HSE06, of the electrons alone, at long wavelengths run on CsLuCdTe3 in Cmcm finished: optical anisotropy Δn = 0.411, index of refraction = 2.383
PBE0, of the electrons alone, at long wavelengths run on K2Ga4O7 in P-31m finished: optical anisotropy Δn = 0.043, index of refraction = 1.819
r2SCAN, of the electrons alone, at long wavelengths run on CdAl4O7 in C2/c finished: optical anisotropy Δn = 0.041, index of refraction = 1.692
HSE06, on the structure from r2SCAN+U, of the electrons alone, at long wavelengths run on La3MoO6 in R-3 finished: optical anisotropy Δn = 0.040, index of refraction = 2.040
r2SCANh, of the electrons alone, at long wavelengths run on ErCuO2 in R-3m finished: optical anisotropy Δn = 0.165, index of refraction = 2.086
r2SCANh, of the electrons alone, at long wavelengths run on CaTeO4 in Pbcn finished: optical anisotropy Δn = 0.130, index of refraction = 1.768
HSE06, of the electrons alone, at long wavelengths run on Mg4Te3Se in P-4m2 finished: optical anisotropy Δn = 0.005, index of refraction = 2.188
r2SCANh, of the electrons alone, at long wavelengths run on BeSnAsP in Cc finished: optical anisotropy Δn = 0.107, index of refraction = 3.164
HSE06, of the electrons alone, at long wavelengths run on SrNb2O6 (strontium metaniobate) in Pnma finished: optical anisotropy Δn = 0.248, index of refraction = 2.120
r2SCAN, of the electrons alone, at long wavelengths run on Mg2HgF6 in P4_2/mnm finished: optical anisotropy Δn = 0.028, index of refraction = 1.528
HSE06, of the electrons alone, at long wavelengths run on BaCa2(AsO4)2 in R-3m finished: optical anisotropy Δn = 0.014, index of refraction = 1.774
r2SCAN, of the electrons alone, at long wavelengths run on alpha-strontium pyrovanadate finished: optical anisotropy Δn = 0.051, index of refraction = 1.850
B3LYP, of the electrons alone, at long wavelengths run on PbZr2O6 in P-31m finished: optical anisotropy Δn = 0.131, index of refraction = 2.265
HSE06, on the structure from r2SCAN+U, of the electrons alone, at long wavelengths run on GdTiSbO6 in P312 finished: optical anisotropy Δn = 0.178, index of refraction = 2.014
r2SCAN, of the electrons alone, at long wavelengths run on La(IO3)3 in Cc finished: optical anisotropy Δn = 0.090, index of refraction = 1.992
PBEsol+U, on the structure from r2SCAN+U, of the electrons alone, at long wavelengths run on WO2F in C2/c finished: optical anisotropy Δn = 0.930, index of refraction = 2.365
r2SCANh, of the electrons alone, at long wavelengths run on HgP in R-3m finished: optical anisotropy Δn = 1.036, index of refraction = 4.332
PBE0, of the electrons alone, at long wavelengths run on X1-lanthanum oxyorthosilicate finished: optical anisotropy Δn = 0.035, index of refraction = 1.848 [experiment: refractive index = 1.875 (at 589 nm, greatest principal value)]
HSE06, of the electrons alone, at long wavelengths run on ordered InAs0.5P0.5 in P-4m2 finished: optical anisotropy Δn = 0.006, index of refraction = 3.219
HSE06, of the electrons alone, at long wavelengths run on K2MoO4 (potassium molybdate) in C2/m finished: optical anisotropy Δn = 0.008, index of refraction = 1.574
r2SCANh, of the electrons alone, at long wavelengths run on Ca3WO6 in P21/c finished: optical anisotropy Δn = 0.035, index of refraction = 1.966
r2SCANh, of the electrons alone, at long wavelengths run on ZnSn(BO3)2 in R-3 finished: optical anisotropy Δn = 0.106, index of refraction = 1.828
r2SCAN, of the electrons alone, at long wavelengths run on ZrSiO4 (zirconium silicate) in I4_1/amd finished: optical anisotropy Δn = 0.052, index of refraction = 1.969 [experiment: size of the birefringence = 0.055 (zircon, single crystal, visible), refractive index = 1.92 (zircon, visible light)]
r2SCAN, of the electrons alone, at long wavelengths run on MgS (magnesium sulfide) in F-43m finished: optical anisotropy Δn = 0.000, index of refraction = 1.940 [experiment: MgS (Fm-3m): refractive index = 2.271 (at 589 nm, 298 K)]
r2SCAN, of the electrons alone, at long wavelengths run on Al4GeS7 in Pmn2_1 finished: optical anisotropy Δn = 0.086, index of refraction = 2.154
HSE06, of the electrons alone, at long wavelengths run on antifluorite Mg2Ge in Fm-3m finished: optical anisotropy Δn = 0.000, index of refraction = 3.676 [experiment: refractive index = 3.73]
r2SCAN+U, of the electrons alone, at long wavelengths run on Mg3WO6 in R-3 finished: optical anisotropy Δn = 0.028, index of refraction = 1.936
r2SCANh, of the electrons alone, at long wavelengths run on spinel CdRh2O4 finished: optical anisotropy Δn = 0.000, index of refraction = 2.504
r2SCAN, of the electrons alone, at long wavelengths run on Bi4GeTe7 in P-3m1 finished: optical anisotropy Δn = 1.032, index of refraction = 5.217
r2SCAN0, of the electrons alone, at long wavelengths run on LuZnGaO4 in R3m finished: optical anisotropy Δn = 0.020, index of refraction = 1.874
r2SCANh, of the electrons alone, at long wavelengths run on TiGeO4 in Cmmm finished: optical anisotropy Δn = 0.243, index of refraction = 2.237
r2SCANh, of the electrons alone, at long wavelengths run on TmAgS2 in I4_1md finished: optical anisotropy Δn = 0.114, index of refraction = 2.533